First-principles data

| crystal | space group | case | theory | remark | smallest-magnitude principal value of the ¹³⁹La hyperfine tensor [MHz] | principal ¹³⁹La hyperfine coupling of second-largest magnitude [MHz] | largest-magnitude principal value of the ¹³⁹La hyperfine tensor [MHz] |
|---|---|---|---|---|---|---|---|
| hexagonal La2O3 | P-3m1 | interstitial O, charge +1, spin 1/2, about Ci symmetry, nucleus: La with 7 O at 2.36 to 2.73 Å, 4.73 Å from the atom with the most spin, mean of 2 alike | HSE06 | this charge is never the stable one; the isotropic part lacks core polarization | 0.24 | 0.29 | 2.73 |